First-principles data

crystal	case	theory	force pulling the Si back (at 100.7 fs) [eV/Å]
clean Si(100)-p(2×2) with buckled dimers	recoil ejection of Si from the surface, kick 50° from the outward normal at a random open azimuth to the Si atom, which has 3 Si-Si bonds to the surface and is outermost, 1.18 nm² cell at 0 K, one trajectory after a recoil of 14.27 eV	r2SCAN molecular dynamics	0.30